Computed values

At the DFT-PBEsol level, a (001)-oriented film of DyTiGe (thickness of about 8 Å, with substitution of the outermost Dy by Sc) shows an average nearest-neighbor distance ⟨dNN⟩ of 2.798 angstrom, an out-of-plane distance between the outermost atoms of 4.673 angstrom and a nearest-neighbour distance from a substitution site to the rest of the slab of 2.872 angstrom.